At the r²SCAN level, Ba2TaO4 in I4/mmm shows a states at the Fermi level of 0.29 per eV per atom.

At the r²SCAN level, Pd8Pt2Ga in C2/m shows an energy of formation of -0.2 eV/atom.

At the r²SCAN+U+rVV10 level, FeScO2Cl2 in Pmm2 shows an energy of formation of -2.3 eV/atom.

According to r²SCAN, Sc2TiZn6 in P6/mmm has an elastic constant (C11) of 207 GPa, an elastic constant (C12) of 50.3 GPa, an elastic constant (C13) of 52.0 GPa, an elastic constant (C33) of 131 GPa and an elastic constant (C44) of 59.6 GPa.